DFT results

1. BaPt2B2 [I4/mmm]: HSEsol calculated bandgap energy 0.00 eV
2. TeO2Cl2 [Fdd2]: MGGAC calculated bandgap energy 2.81 eV
3. Ba2Pb4HfO8 [I4/mmm], pressure: 9 GPa: N12-SX calculated bandgap energy 1.79 eV
4. C10H12O8 [P-1], at 6 GPa: HSE06+D3(BJ) calculated bandgap energy 4.49 eV
5. Ba3SrNi4O8 [Imm2], under uniaxial strain of +0.5% in the [001] direction: hybrid DFT (HSE06) calculated bandgap energy 2.91 eV
6. LiNbFeSn [F-43m]: LDA (VWN) calculated bandgap energy 0.64 eV
7. TaSi5Ge6 [C222]: GFN1-xTB (tight binding) calculated bandgap energy 0.00 eV
8. Cu2ZnGeS4 [Ama2]: PBEsol+D3(BJ) calculated bandgap energy 0.00 eV; vs measured: Cu2ZnGeS4 (phase not stated): band gap 2.0 eV (direct)
9. CH7N7O4 [Pc]: HSE06+D3(BJ) calculated bandgap energy 4.07 eV
10. ordered GaTe0.625Se0.375 [Pm], Pm-ordered, unlike-pair fraction 36%: HSE06+D3 calculated bandgap energy 1.21 eV
11. C40 CrSi2 [P6222], +1% uniaxial strain along [11-20]: r²SCAN50 calculated bandgap energy 3.99 eV; vs measured: unstrained CrSi2 (P6222): band gap 0.3 eV (300 K)
12. KAgCl3 [C2/c]: DFT (r2SCAN) calculated bandgap energy 0.00 eV
13. Mg2Sn3ZnO6 [Pm]: DFT (LDA) calculated bandgap energy 1.16 eV
14. HfPd2Se6 [C2/m], +1% (010) biaxial strain: rev-vdW-DF2 (remark: doubtful: the gap is so narrow that the bands may be crossed or inverted) calculated bandgap energy 0.04 eV
15. YIrAl [P-62m]: HISS calculated bandgap energy 0.00 eV
16. Na2CuSbS4 [Amm2]: PBEsol+DMFT calculated bandgap energy 0.00 eV
17. MnAlSi [P4/nmm]: TASK calculated bandgap energy 0.00 eV
18. Mn2Ni3 [R-3m]: DFT-PBEsol calculated bandgap energy 0.00 eV
19. Al2TaC2 [Immm], at 4.5 GPa: r²SCAN-L calculated bandgap energy 0.00 eV
20. ordered Sr1.5Ca1.5Pb5 [C2]: hybrid DFT (HSE06) calculated bandgap energy 0.00 eV
21. Ta2Mo8AlNi [P-1]: HISS+SOC calculated bandgap energy 0.00 eV
22. C8H4As2 [P21/c]: HSE06+D3(BJ) (remark: doubtful) calculated bandgap energy 1.52 eV
23. LiTlBr2Cl2 [Cm]: r²SCAN+D3(BJ) calculated bandgap energy 1.81 eV
24. AlGaS2Se [Cmc21], (010) biaxial strain, ε∥ = +1.6%, ε⊥ = 0: mTASK calculated bandgap energy 3.72 eV
25. Y3Co2Pb3 [C2/m], lattice fixed to that of Y3Co2Sn3: DFT (r2SCAN) calculated bandgap energy 0.00 eV
26. GeWS2Se2 [C2/m]: hybrid DFT (HSE06) calculated bandgap energy 0.00 eV
27. Mo2TiS6 [P-31m]: HSEsol calculated bandgap energy 0.00 eV
28. phenanthrene (C14H10), pressure: 3 GPa: HSEsol calculated bandgap energy 3.23 eV
29. GeHBr3 [P63]: revM06 calculated bandgap energy 6.52 eV
30. ordered Sn0.25Ge0.75P [Pm]: HSE12s calculated bandgap energy 0.16 eV
31. TiV2NbO8 [C222]: HSEsol calculated bandgap energy 0.00 eV
32. Ba2Bi2O5 [P21/c], at 4.5 GPa: hybrid DFT (HSE06) calculated bandgap energy 2.74 eV